First-principles data

Within PBEsol, the band of the bend of OH bonded to Si (mixed with the Si-O stretch of OH bonded to Si; the 4th highest in wavenumber of 4 such; one mode per cell) at the reacting site after the step O-H* + Si(nPr)(OMe)3 → O-Si(nPr)(OMe)2* + MeOH on hydroxylated (101) face of α-cristobalite SiO$_{2}$ with 4.9 OH nm⁻² present as single silanols (cell area 1.6 nm²) (remark: not checked against measurements; the product may have lower forms) is found to have an infrared intensity (per cell, field normal to the surface) of 0.0 km/mol.